ordered Hf0.5Zr0.5O2 (Pc), N_O-Sc_Hf, polar orthorhombic phase, Hf and Zr in alternate (001) planes, charge +1, spin 1/2, on the O site with 2 Hf and 1 Zr at a mean 2.11 Å, about C1 symmetry, nucleus: O with 1 N at 1.39 Å, 1 Hf at 2.20 Å, 1 Sc at 2.27 Å and 1 Zr at 2.44 Å, 1.39 Å from the atom with the most spin; DD-PBE0 on HSE06 geometries; ¹⁷O Fermi contact term: -10.9 MHz; anisotropic part b of the ¹⁷O hyperfine interaction (A∥ = a_iso + 2b): -23.6 MHz; quadrupolar coupling constant χ of oxygen-17: -11.1 MHz; N↑ − N↓ in the atom's Voronoi cell: 0.130 electrons
wz-CdSe (P6_3mc) with 2.78% Ga substitution on the Cd sublattice, 4.9×10²⁰ cm⁻³, periodic array of neutral dopants, at the undoped r2SCAN+rVV10 lattice, no spin-orbit coupling; LAK on r2SCAN geometries (remark: not checked against measurements); Fermi level relative to the conduction band minimum of the undoped host at the same electron concentration with a jellium background: 1.017 eV
β-Ga2O3, Ca_Ga-Cl_O, in its lowest form at each charge; HSE06 (remark: the supercell may bias an open shell's anisotropy; not checked against measurements); change in defect formation energy at -1.5% volumetric strain under hydrostatic deformation, charge state +1, Fermi level at the VBM: 396 meV; change in defect formation energy at +1.5% volumetric strain under hydrostatic deformation, charge state +1, Fermi level at the VBM: -390 meV; strain-induced shift in formation energy under -2% in-plane biaxial strain on (001), q = +1, EF = E_VBM: 624 meV; strain-induced shift in formation energy under +2% in-plane biaxial strain on (001), q = +1, EF = E_VBM: -534 meV; strain-induced shift in formation energy for charge state q = +1 with EF at the valence band maximum, uniaxial stress along [100], ε = -1%: 62 meV; strain-induced shift in formation energy for charge state q = +1 with EF at the valence band maximum, uniaxial stress along [100], ε = +1%: -61 meV
Mo (Im-3m), Cd_Mo defect; r²SCAN; q_Bader(Cd): -0.25 e; Cd magnetic moment: 0 μ_B; Ω_rel: 2.9 Å³; shortest Cd-Mo interatomic distance: 2.80 Å
a-In-Ga-O (cation ratio In:Ga = 2:1), In atom (bonded to 5 O; to 6 O without the defect; 2.66 Å from the defect) at an O vacancy (charge +2; the missing O was bonded to 4 In; nearest metals In at 2.3 Å, In at 2.3 Å, In at 2.5 Å, In at 2.7 Å and Ga at 3.8 Å); HSE06 on r2SCAN geometries (remark: such values missed their lab check, which had only other elements; a learned potential made the glass); ¹¹⁵In quadrupole coupling C_Q (eQV_zz/h): 415 MHz
SiH4 adsorbed on Si-terminated tetragonal WSi2(112) precovered with 4.0 N(CH3)2 per nm², 1.24 nm² cell; RPBE//rev-vdW-DF2 (remark: the same calculation in rev-vdW-DF2 missed its lab check on clean surfaces); energy of adsorption (negative = exothermic): 0.17 eV; adsorption energy penalty vs. the clean surface (positive = weaker binding): 0.07 eV
conversion of adsorbed CH3CH and adsorbed oxygen into adsorbed CH3C and adsorbed OH on Ir(100); harmonic transition-state theory on RPBE//rev-vdW-DF2; log10 of the site-normalized backward rate constant in s⁻¹ at unit coverages, 300 °C: 2.5
a-In-Ga-O (cation ratio In:Ga = 1:5), O atom (neighbours Ga at 1.83 Å (which has 4 O), Ga at 1.92 Å (5 O), Ga at 2.05 Å (5 O)), defect-free, quenched sample 1, 1 eV broadening, energy scale calibrated to ZnO's measured peak; r2SCAN with half a core hole (remark: not checked against measurements; a learned potential made the glass); O K-edge absorption cross section at the 1st of 3 peaks: 1.17 Mb; O K-edge XANES peak height (absolute cross section, 2nd of 3 peaks): 0.77 Mb; O K-edge XANES peak cross-section (peak 3 of 3): 0.50 Mb
HfC (Fm-3m), Os migration by the vacancy mechanism, on Hf's site, paired with a vacancy of Hf; optB86b-vdW on r2SCAN geometries (remark: not checked against measurements; a lower path may be missing; activation energies built on it missed their lab check); Em (3D): 5.19 eV; peak energy of the highest impurity–vacancy exchange step, measured from the most strongly bound impurity–vacancy pair: 5.12 eV
bare AlN(10-10) surface, ordered monolayer of the phosphonic acid C12H11O3P (R-PO(OH)2 → RPO3H* + H*, R = biphenyl-4-yl, H* on a surface anion); rev-vdW-DF2 (remark: not checked against measurements; a small difference, which magnifies errors; at one density or more, protons moved, so the layer isn't quite the equation's product); energy change per molecule added on taking the packing density from 2.59 to 3.24 per nm² (negative if energy is released): -8.0 eV
otherwise clean GaN(10-10), reaction SiH2Cl2(g) + NH2* → NH(SiH2Cl)* + HCl(g) (exchange with a surface group; the two bonds swap partners) at a surface Ga atom, a neighbouring N bears H, 1.32 nm² cell; transition-state theory on ωB97M-V//r2SCAN+rVV10 (remark: not checked against measurements; a barrierless path may exist; a lower path may exist; the products lie above the transition state); log10 r (r in s⁻¹ per free site), from the gas phase at 1 Torr and 1100 °C: 4.4; log10[k(700 °C)/s⁻¹], starting from an intermediate: 6.8; log10[k(900 °C)/s⁻¹], starting from an intermediate: 8.1; log10[k(1100 °C)/s⁻¹], starting from an intermediate: 9.0
amorphous phase of InGaZnO4 (3 K/ps quench), O atom (bonded to 2 In, 1 Ga and 1 Zn; 3.40 Å from the defect) at interstitial H (charge +1; as a hydroxyl; nearest metals In at 2.6 Å, In at 2.6 Å, In at 2.6 Å, Zn at 2.7 Å and Zn at 3.0 Å); HSE06 on r2SCAN geometries (remark: such values missed their lab check; a learned potential made the glass); nuclear quadrupole coupling constant C_Q of ¹⁷O: -2.53 MHz
elementary step SiI3N(C(CH3)(NCH3))(CH3)* → SiI3* + Me-amd* on CoSi2(110) with mixed Co/Si termination, Me-amd: N,N'-dimethylacetamidinate; r2SCAN+rVV10//rev-vdW-DF2 (remark: the same calculation in rev-vdW-DF2 missed its lab check; the saddle is mainly another motion than the bond's breaking; further bonds break past the saddle); transition-state level on the energy profile, with the gas-phase reactant as zero: -0.69 eV
aqueous oxidation of the Si-H bond of SiH-H on an edge of a ten-atom cage cut from silicon and capped with H, as on a (100) face (a cluster model of silicon) by peracetic acid with HF, 3 further explicit waters, etchant at 1 mol/L, its parts already together, one-step oxidation; B3LYP-D4/C-PCM (remark: this method missed its lab check); free energy difference at 25 °C between the two points that fix the ωB97M-V barrier (upper minus lower): 119.4 kJ mol⁻¹
short-circuited TiN(111)/Hf0.5Zr0.5O2(001)/TiN(111) capacitor with a polar Pca2_1 film and Ti-terminated electrodes, 8 cation planes thick, ordered alloy, rock-salt TiN strained to fit the film, abrupt single-domain model, polarization counted from cubic fluorite, polarized from bottom to top, with one O vacancy between cation planes 2 and 3 from the bottom, on a site that is threefold in the bulk, one per 79 Å², neutral cell; PBEsol with a finer k-mesh on r2SCAN+rVV10 geometries (remark: not checked against measurements; the film became distorted at an interface); vacancy formation energy E_f (O2 reference at 0 K, no correction): 6.30 eV
clean anatase TiO2(101) surface, Mo atom (bonded to 6 F, and to O of the surface) of intact adsorbed MoF6, coverage 0.86 per nm²; r2SCAN+rVV10 (remark: at best metastable, as a reacted form is lower); smallest bonded Mo–F distance: 1.82 Å; largest bonded Mo–F distance: 2.01 Å; r(Mo_ads–O_surf): 2.07 Å; vertical offset Δz from the highest non-H atom of the pre-adsorption surface: 1.9 Å